Calculated properties

At the DFT-r2SCAN level, Ce24CsO48 [C2/m, monoclinic] shows a formation energy of -3.65 eV per atom.
At the DFT-r2SCAN level, ScCoP [Pnma] shows a formation energy of -1.15 eV per atom.
At the r²SCANh level, AlGa15HfO40Sn7 [P1, triclinic] shows a formation energy of -2.07 eV per atom.
At the r²SCAN+U level, 2H-barium nickelate [P6_3/mmc, hexagonal] shows a formation energy of -1.88 eV per atom.